DFT results

orthorhombic ordered Ba0.5Ca0.5Sn (Pmmn, orthorhombic); DFT (r2SCAN); heat of formation: -0.78 eV atom⁻¹
KSn2Ge3 (Amm2); DFT (r2SCAN); heat of formation: -0.08 eV atom⁻¹